When a neutral O monovacancy (site 3 of 4) in kaliochalcite (KH3Cu2S2O10) (36-atom supercell) is calculated with r2SCAN+D3(BJ), the net spin moment of the cell is 4 μB and the largest spin moment on one atom is 0.716 μB.
When monoclinic CoRh3Pt2Al8 (Cm) is calculated with HSE06 hybrid DFT, the formation energy is -0.99 eV/atom.
We ran r2SCAN meta-GGA on an Au atom occupying a Ru lattice site in pyrite-type RuO2 (sublattice concentration 1/16) and found that its substitution energy is 3.69 eV.
We ran HSEsol on O substituting for P in a sheet of GeP (1 in 18) and found that its calculated widest gap near the Fermi level is 0.619 eV, its net spin moment of the cell is 1 μB and its largest spin moment on one atom is 0.082 μB.
We ran PET-OMAD-S+D3(BJ) (machine-learned potential) on the (100) surface of Hg2SeTe (Pmn21) (4.5 Å film) and found that its surface energy is 0.34 J/m2.
We ran r2SCAN+D3(BJ) on a 2D sheet of monoclinic Hf3Zr2S6Te4 (Cm) (2 ML) (remark: doubtful: so small a gap may close between the k-points) and found that its calculated band gap is 0.02 eV.
We ran HSEsol on tetragonal Ir4Cu (I4/m) and found that its calculated band gap is 0.00 eV.
We ran DFT-LDA on the (10-10) facet of hexagonal PtAg5 (P-62m) (thickness t = 4.3 Å) and found that its density of states within about 0.2 eV of the Fermi level is 0.326 states/eV per atom.